the (11-20) trigonal GaPbIO$_6$ surface (P312, No. 149) (10.3 Å film) was studied in BLYP, where its electron affinity equals 4.56 eV.